Computed values

Task: estimate the DFT-PBEsol result for InAl₅As₆ [P31m].
Answer: energy of mixing from InAs and AlAs in the P3m1 structure 1.921 meV/atom